{"formula": "ordered Mg0.5Cd0.5GeP2", "sg": "I-4, #82", "case": "(0 0 1)-oriented surface, top layer a half-occupied layer of P, then CdGe, from the bulk band edges", "xc": "r2SCAN", "ionisation energy [eV]": 5.7}
{"formula": "P2 Sr1", "sg": "P21/c, #14", "case": "(1 1 -1)-oriented surface, top layer P, then P and Sr, from the bulk band edges", "xc": "r2SCAN", "ionisation energy [eV]": 3.6}
{"formula": "behierite (TaBO4)", "case": "(1 0 1)-oriented surface, top layer BO, then O, from the bulk band edges", "xc": "HSE06", "ionisation energy [eV]": 8.2}
{"formula": "half-Heusler TiNiSn", "sg": "F-43m", "case": "(100) surface, ending in TiSn over Ni, from the bulk band edges", "xc": "r2SCAN", "ionisation energy [eV]": 4.6}